Calculations on Mg4ZnS3Se2 (space group No. 160) (+0.5% (0001) biaxial strain) with r2SCAN yield a strain component in the direction normal to (0001) of -0.361 %.
Calculations on AlB5N6 (space group No. 156) (+1.5% (0001) biaxial strain) with r2SCAN yield a strain component in the direction normal to (0001) of -0.251 %.
With r2SCAN+rVV10, we obtain for ScInSb2S6 (space group No. 160) (+1.5% (0001) biaxial strain) a strain component in the direction normal to (0001) of -1.237 %.
With r2SCAN, we obtain for Ti2AlN (space group No. 194) (-0.5% (0001) biaxial strain) a strain component in the direction normal to (0001) of 0.303 %.
Calculations on VRuCoSi3 (space group R3m) (-1% biaxial strain in the (0001) plane) with r2SCAN yield a strain component in the direction normal to (0001) of 0.816 %.
Calculations on CdHg2Zn2Se5 (space group No. 160) (+2.4% (0001) biaxial strain) with r2SCAN yield a strain component in the direction normal to (0001) of -1.843 %.
With HSE06+D3, we obtain for HgB2C8N8 (space group No. 164) (+1.5% (0001) biaxial strain) a strain component in the direction normal to (0001) of -0.921 %.
Calculations on germanium monosulfide (GeS) (space group No. 156) (+1% (0001) biaxial strain) with r2SCAN+rVV10 yield a strain component in the direction normal to (0001) of -1.141 %.
With r2SCAN, we obtain for Ti3Ir2NiAl3 (space group P-62m) (+3% biaxial strain in the (0001) plane) a strain component in the direction normal to (0001) of -2.405 %.
Calculations on ZnCd4S2Se3 (space group R3m) (+2% biaxial strain in the (0001) plane) with HSE06 yield a strain component in the direction normal to (0001) of -1.531 %.
Calculations on HfTi3Si2C6 (space group P3m1) (+0.75% biaxial strain in the (0001) plane) with r2SCAN yield a strain component in the direction normal to (0001) of -0.535 %.
With r2SCAN, we obtain for Sr3V2O8 (space group R-3m) (-3.6% biaxial strain in the (0001) plane) a strain component in the direction normal to (0001) of 2.388 %.
With PBEsol, we obtain for CsErS2 (space group R-3m) (-1.2% biaxial strain in the (0001) plane) a strain component in the direction normal to (0001) of 0.709 %.
With r2SCAN, we obtain for SrMgSe2 (space group R-3m) (+1.5% biaxial strain in the (0001) plane) a strain component in the direction normal to (0001) of -1.019 %.
Calculations on CaAl2C2 (space group No. 164) (-2.4% (0001) biaxial strain) with r2SCAN yield a strain component in the direction normal to (0001) of 0.896 %.
Calculations on Bi2ScAlO6 (space group No. 146) (-0.75% (0001) biaxial strain) with r2SCAN yield a strain component in the direction normal to (0001) of 0.383 %.